Simulation summary

rhombohedral ZnPt3B in R-3m by DFT (r2SCAN) => shear modulus 67 GPa, Young's modulus 178 GPa
orthorhombic Pt4Pd in Immm by DFT (PBEsol) => density 19.75 g/cm³, energy above competing phases 3 meV/atom, states at Fermi level 1.99 per eV per atom
triclinic LuSeO3F in P-1 by DFT (r2SCAN) => shear modulus 29 GPa, Young's modulus 70 GPa
RhSi in Pnma by DFT (r2SCAN) => spin polarisation of the current, negative for the minority spin 0.00 %, lowest plasma frequency of any direction 1.23 eV, highest plasma frequency of any direction 3.46 eV, resistivity times mean free path 29.0 10⁻¹⁶ Ω m², resistivity times mean free path, along the best axis 16.2 10⁻¹⁶ Ω m², resistivity times mean free path, along the worst axis 106.2 10⁻¹⁶ Ω m²